1. near-interface C dangling bond backed by three Si, SiO₂ on the polar faces of 4H-SiC, model 4, 0.8 Å into the 4H-SiC from interface 2, the C face, (000-1), of 4H-SiC against SiO2, total charge 0, reaction: C• + H2 → C-H + H: LC-ωPBE + transition-state theory with a kT/h prefactor (remark: one path at one site in one model; the products have a lower arrangement; the same calculation in HSE06 missed its lab check) log10 of the zero-point-corrected reverse rate per second (at 125 °C) 6.1, log10 of the zero-point-corrected reverse rate per second (at 400 °C) 9.1
2. V_O near the a-HfO₂/a-InGaZn₄O₇ interface, 5.5 Å into the amorphous HfO2 from interface 2, total charge +2, reaction: H in the O vacancy + H on a nearby anion → the vacancy + H2: HSE06 + transition-state theory with a kT/h prefactor (remark: one path at one site in one model; the H2 is bound to the site; more than one step, with one saddle converged; not checked against measurements) log10 of the zero-point-corrected reverse rate per second (at 125 °C) 9.4, log10 of the zero-point-corrected reverse rate per second (at 400 °C) 11.1
3. V_O near the a-Al₂O₃/a-InGaZn₄O₇ interface, 2.2 Å into the amorphous InGaZn4O7 from interface 1, total charge +2, reaction: H in the O vacancy + H on a nearby anion → the vacancy + H2: HSE06 + transition-state theory with a kT/h prefactor (remark: one path at one site in one model; not checked against measurements) log10 of the zero-point-corrected reverse rate per second (at 125 °C) 9.0, log10 of the zero-point-corrected reverse rate per second (at 400 °C) 10.8
4. dangling bond on a Ga atom back-bonded to two As and one O, near the interface between Al₂O₃ and In₀.₅Ga₀.₅As(001) terminated by cations, 0.5 Å into the In0.5Ga0.5As from interface 2, the lower cation-terminated (001) face of In0.5Ga0.5As against Al2O3, total charge 0, reaction: Ga-H + H2O → Ga-OH + H2: r2SCAN+rVV10 + transition-state theory with a kT/h prefactor (remark: one path at one site in one model; an end point may not be fully relaxed; more than one step, with one saddle converged; the path dips below its end; the products have a lower arrangement; not checked against measurements) log10 of the zero-point-corrected reverse rate per second (at 125 °C) 6.4, log10 of the zero-point-corrected reverse rate per second (at 400 °C) 9.3